Calculated properties

Compound	Symmetry	Theory	Net magnetic moment [μB per atom]
cubic TaFe4Pd	No. 216	WC	1.2